Calculated properties

Task: estimate the r²SCAN result for orthorhombic Mn5B6 (Cmmm, orthorhombic).
Answer: ρλ along the worst axis 26.5 ×10⁻¹⁶ Ω m² and degree of spin polarization of the current 40 %

Task: estimate the HSE06 result for Ca5FeO6 (C2/m).
Answer: computed minimum vertical gap between the valence and conduction bands 3.46 eV

Task: estimate the r²SCAN result for hexagonal NdCo4B (P6/mmm, hexagonal).
Answer: real part of the dielectric constant at a wavelength of 633 nm -3.2 and imaginary relative permittivity (2nk) at 633 nm 23

Task: estimate the r2SCAN with spin–orbit coupling result for Ca10(PO4)6Se (P-3).
Answer: VB spin splitting 0.00 meV, spin-splitting coefficient α_VB 0.00 eV Å, spin splitting of the conduction band 0.00 meV and conduction band spin splitting parameter α_c 0.00 eV Å